{"compound": "LiYSSe", "space_group": "R3m", "method": "evGW0@PBEsol", "theoretical minimum vertical band gap [eV]": 4.225}
{"compound": "Ir4Cu3", "space_group": "R3", "system": "5 GPa", "method": "GGA-PBEsol", "minimum optical phonon frequency ω_min at the Γ point (imaginary modes negative) [cm-1]": 105.2}
{"compound": "TaNi", "space_group": "P4/mmm", "system": "on the lattice of TaPd", "method": "r²SCAN+SOC", "mean density of states in a window of roughly ±0.2 eV centred on EF [states/eV per atom]": 0.893, "largest on-site spin moment [Bohr magnetons]": 0.286, "largest single-atom μ_orb (magnitude) [Bohr magnetons]": 0.027}
{"compound": "BSe", "space_group": "P63mc", "method": "LDA", "remark": "doubtful: it includes the strain energy of another functional's geometry", "energy difference ΔE with respect to the R-3m phase [meV per atom]": 839.8}
{"compound": "Au2In7Sn", "space_group": "P1", "method": "r²SCAN", "highest Γ-point phonon frequency of the simulation cell [cm-1]": 142.3}
{"compound": "Cs2SnCl2I2", "space_group": "I4/mmm", "method": "HSE", "minimum optical phonon frequency ω_min at the Γ point (imaginary modes negative) [cm-1]": -78.54}
{"compound": "ZrNbAlC", "space_group": "P63mc", "method": "GGA-PBEsol", "minimum optical phonon frequency ω_min at the Γ point (imaginary modes negative) [cm-1]": 76.48, "phonon-induced electrical resistivity parallel to the basal plane at 300 K [μΩ-cm]": 19.30, "phonon-limited electrical resistivity ρc at 300 K [μΩ-cm]": 20.26, "electron-phonon mass enhancement parameter λ": 0.205, "mean free path of electrons at 300 K [nm]": 11.56}
{"compound": "Ca2AsI", "space_group": "R-3m", "method": "GGA-PBEsol", "remark": "without LO-TO splitting", "maximum zone-center phonon frequency (no LO-TO splitting) [cm-1]": 231}
{"compound": "CsCuClBr", "space_group": "Cmcm", "method": "GGA-PBEsol", "formation energy from the elements [eV atom⁻¹]": -1.20}
{"compound": "ordered Na0.5Li0.5TaS2", "space_group": "P-3m1", "method": "PET-MAD-S 1.6 (machine-learned potential)", "bulk modulus B [GPa]": 82}
{"compound": "ordered Ga0.5Al0.5P0.5Sb0.5", "space_group": "I212121", "method": "LDA", "CBM effective mass [m_e]": 0.12}
{"compound": "AuIn4AlSe8", "space_group": "P-42m", "method": "DD-r²SCANH", "theoretical Eg [eV]": 1.27}
{"compound": "SrB2C2", "space_group": "I4/mcm", "method": "SG4", "cell volume per atom [Å^3/atom]": 11.6}
{"compound": "ZnInAsSe", "space_group": "R3m", "system": "biaxially strained by -1% in the (0001) plane", "method": "HSE", "theoretical Eg [eV]": 0.97}
{"compound": "Cd2OS", "space_group": "P3m1", "system": "at 0.5 GPa", "method": "r²SCANh", "theoretical Eg [eV]": 0.50}
{"compound": "BeCd2Hg2Te5", "space_group": "P1", "method": "PET-OMat-S (machine-learned potential)", "G_Hill [GPa]": 16.52, "Young's modulus E in the Hill approximation [GPa]": 43.19, "highest Γ-point phonon frequency of the simulation cell [cm-1]": 399.0, "mixing enthalpy with respect to I-4 BeCd4Te5 and I-4 BeHg4Te5 [meV per atom]": 2.367, "ν_VRH": 0.307, "isotropic aggregate VP [km s⁻¹]": 3.056}